First-principles data

crystal, symmetry, method, bulk modulus [GPa]
Ge2SnN4, Pm, PET-OMAD-S (machine-learned potential), 102